{"formula": "Si(100)-(2×1) with every dimer capped by one NH₂ and one H, the NH₂ groups aligned on one side of the row", "case": "surface N atom (bonded to 2 H and Si, and to Al of the adsorbate; donating an H bond to N; level with the adsorbate-free surface's top heavy atom) beside intact adsorbed AlMe2(OiPr), coverage 0.85 per nm²", "xc": "r2SCAN ΔSCF on r2SCAN+rVV10 geometries", "remark": "its lab check passed, but had no case like this", "N 1s core-level binding energy (CLBE, from the surface's pre-adsorption vacuum level, aligned to one measured peak) [eV]": 403.33}
{"formula": "amorphous Si₄₆N₃₂C₂₆H₂₈ (SiCN:H, [H] = 21 at.%)", "case": "one Kr atom, at one cell's bottleneck, in a ring of 10 Si, 7 C and 3 N atoms, centred 1.73 Å from the nearest atom of the undisturbed glass, closest contact Kr to H 2.34 Å", "xc": "rev-vdW-DF2 on r2SCAN+rVV10 geometries", "remark": "not checked against measurements; the glass is a bond-switching model", "overall permeation barrier along the optimal minimum-energy path (MEP) through the glass, referenced to the isolated gas species [eV]": 1.19}
{"formula": "wurtzite aluminum nitride", "case": "substitutional P impurity at the N site (P_N), net spin 0 μB at charge +4 and 1 μB at charge +3", "xc": "r2SCAN", "remark": "it has rearranged away from the named sites; the same atoms are lower as another defect; an unsure charge correction; one charge would lose its carrier to a band; this method missed its lab check", "(4+/3+) level relative to the valence band maximum [eV]": -0.74, "(4+/3+) level's depth below the conduction band minimum [eV]": 5.65}
{"formula": "a-In-Zn-O (cation ratio In:Zn = 5:1)", "case": "O atom (bonded to 4 In at 2.12 to 2.31 Å), defect-free, quenched sample 7", "xc": "LAK on r2SCAN geometries", "remark": "such values missed their lab check; a learned potential made the glass", "¹⁷O quadrupolar coupling constant C_Q [MHz]": 2.62}